PBEsol+U run on MgZnSiO4 in Cmc21 (remark: doubtful: it includes the strain energy of another functional's geometry) finished: mixing energy relative to Mg2SiO4 and Zn2SiO4 in the Cmc21 structure = 2.609 meV atom⁻¹